compound; symmetry; system; experimental value; theory; remark; computed band-gap energy [eV]
Cr1 Te4 Ti2; C2/m; (110) face, film thickness 10.8 Å; -; PBEsol+DMFT; -; 0.00
Cu4 La1 Sc1; P6/mmm; (10-10) face, film thickness 11.0 Å; -; HISS; -; 0.00
Br6 Cr1 Li1 Rb2; P-3m1; -; -; r2SCAN+rVV10; -; 2.08
ordered Pb2CdTe0.5S0.5Se2; C2; -; -; MS-PBEl; -; 0.40
Al3 As2 Sb1; P63mc; -; -; WC; -; 0.67
Al1 Ga1 S3; Cmc21; nanosheet, thickness of 2 layers; -; PBEsol+D3; -; 2.68
ScPoBr; Pmmn; sheet, 1 layer; -; rVV10; -; 0.21
Mg5Pd6Sn; P2/m; (001) surface, 13.2 Å film; -; HSE03; -; 0.00
Se1 Ti2; C2/m; (001) face, film thickness 9.1 Å; -; HSE06; -; 0.00
B4 Cr1 Fe1 Nb4; P4/m; -; -; PBEsol+DMFT; -; 0.00
CdI2-type CaI2; -; nanosheet, thickness of 4 layers; bulk CaI2 (P-3m1): band gap = 6.0 eV; MGGAC; -; 4.78
Al1 Ca1 Ga1 Zn2; I-4m2; (100) face, film thickness 10.1 Å; -; LDA; -; 0.00
PtPd6Cd; P4/mmm; -; -; r²SCAN; -; 0.00
ordered TlCl0.6Br0.4; C2/m; -; -; HSE06; -; 3.10
Ga2 Rh2 Sr1; I4/mmm; (100) face, film thickness 8.6 Å; -; SOGGA; -; 0.00
Mn3Co; Fm-3m; (110) surface, 6.0 Å film; -; HSE06; -; 0.00
Ga3 Sr2; Cmcm; (001) face, film thickness 8.6 Å; -; r²SCAN; -; 0.00
Nb4Se3S5; Cm; -; -; HSE12; -; 0.00
Ca2 Ni2 Zn1; Immm; (100) face, film thickness 8.2 Å; -; HSE06; -; 0.00
KMgSbCl6; P312; (11-20) surface, 6.7 Å film; -; PBEsol; -; 3.50
Ag1 Al3 Ga2; C2/m; -; -; LDA; -; 0.00
ordered W0.6Mo0.4; Fmmm; (010) face, film thickness 4.5 Å; -; r²SCAN; -; 0.00
Ag2 Ge1 Te3; Cmc21; (110) face, film thickness 6.6 Å; bulk Ag2 Ge1 Te3 (phase not stated): band gap = 0.25 eV (thermal gap, transport); HSE06; -; 1.59
Ba2 Ga3 Si1; P-6m2; -; -; r²SCAN; -; 0.00
Ti3CoSi2; Pnnm; -; -; r²SCAN; -; 0.00
In1 Mg1 Ni2; -; slab cut parallel to the (10-10) plane, ~11 Å thick, indexed on the ordered crystal's axes, outermost In replaced by Tl; -; HSE06; -; 0.00
Ba3 Ga2 Pt7; C2/m; -; -; HSE06; -; 0.00
K2 Se4 Tl1 V1; I-42m; (100) face, film thickness 7.8 Å; -; HSE12; -; 2.73
Co1 Cu2 Ni3; P4mm; (110) face, film thickness 5.2 Å; -; LDA; -; 0.00
Cl6 Rb2 Re1; Fm-3m; (111) face, film thickness 17.2 Å; -; HSE06; not the ground state; 2.99
ZrRhGa; Amm2; -; -; LDA; -; 0.00
Ag16 Bi1 Ca4 Sb3; P-43m; -; -; r2SCAN+SOC; -; 0.00